DFT results

According to RPBE ΔSCF on r2SCAN+rVV10 geometries, a surface Ru atom (bonded to 9 Ru, and to O of the adsorbate; 0.1 Å above the adsorbate-free surface's top heavy atom; one of 3 alike) beside intact adsorbed Hf(OEt)4 on adsorbate-free Ru (0001) facet (0.63 nm⁻² coverage) (remark: its lab check passed, but had no case like this) has a Ru 3d5/2 BE (vs. E_F, one-point calibration to experiment) of 279.86 eV and a XPS chemical shift of Ru 3d5/2 from the substrate component of -0.14 eV.